Calculated properties

Task: estimate the HSE06 hybrid DFT result for Pb substituting for Si in Sc3SiC (Pm-3m) (1 in 8).
Answer: DOS within ~0.4 eV of E<sub>F</sub> 0.353 states/eV per atom

Task: estimate the r2SCAN meta-GGA result for As replacing In (site 1 of 2) in bixbyite In<sub>2</sub>O<sub>3</sub> (#206) (1 in 16).
Answer: unit-cell parameter a 10.15 Å, average bond length at the dopant site (6 nearest neighbors) 2.152 Å and lattice volume change on a per-atom basis -0.102 %

Task: estimate the PET-OMat-S (machine-learned potential) result for CdHg3S2SeTe (Amm2).
Answer: VRH shear modulus G 13.41 GPa, polycrystalline Young's modulus (Hill) 36.39 GPa, maximum zone-centre phonon frequency ω<sub>max</sub> of the modelled cell 240.3 1/cm, mixing enthalpy with respect to Amm2 Cd<sub>4</sub>S<sub>2</sub>SeTe and Amm2 Hg<sub>4</sub>S<sub>2</sub>SeTe 9.052 meV atom⁻¹, Poisson's ratio ν<sub>H</sub> in the Hill approximation 0.357 and aggregate compressional wave velocity V<sub>P</sub> 2.983 km s⁻¹

Task: estimate the PET-OMat-S (machine-learned potential) result for a neutral Al vacancy (5-fold site) in La3Au8Al3 (P-1) (28-atom cell, from the pure elements).
Answer: defect formation energy 1.42 eV